## CuAgGeS$_{3}$ in P1, No. 1
BEEF-vdW results
remark: doubtful: it includes the strain energy of another functional's geometry
energy of mixing from Cu2GeS3 and Ag2GeS3 in the Imm2 structure: 0.139 meV/atom